WC predicts that W2FeB2 (P4/mbm) has an electronic density of states near the Fermi level (within about 0.2 eV) of 0.488 states/eV per atom, a spin polarization near EF of -42.31 % and a largest on-site spin moment of 1.514 μB.